Computed values

Formula & Case & Method & Si-As distance (bond to the leaving group) [Å] & Si-O distance (new bond) [Å] & Angle between the new bond and the bond to the leaving group [degrees] \\
\hline
intermediate in the aqueous oxidation of the Si-As bond of SiF3-AsH2 (a cluster model of arsenic-doped silicon) by H2O2 & 3 further explicit waters, etchant at 1 mol/L, multistep oxidation; at this point: adduct & B3LYP-D4/C-PCM & 2.393 & 1.801 & 87 \\